Simulation summary

1. monoclinic HfO2 (P21/c), interstitial Co, net spin 1 μB at charge 0 and 0 μB at charge -1: r²SCAN (remark: such values missed their lab check) ΔE_rel at q = 0, initial geometry q = -1 0.88 eV, HR factor, q = 0, starting at the q = -1 geometry 26, ħΩ (charge 0, 0/-1 configuration coordinate) 26 meV, ΔE_rel at q = -1, initial geometry q = 0 0.86 eV, HR factor, q = -1, starting at the q = 0 geometry 25, ħΩ (charge -1, 0/-1 configuration coordinate) 26 meV